| compound | symmetry | case | theory | mean binding energy of Li in the voids [eV per atom] | mean voltage on filling with Li [V] | swelling on filling with Li [%] | Li atoms taken up per formula unit | energy above rivals once filled with Li [meV per atom] |
|---|---|---|---|---|---|---|---|---|
| Cr4O11 | P1 | element: Li | r²SCAN | 4.58 | 4.58 | 4.9 | 1 | 24 |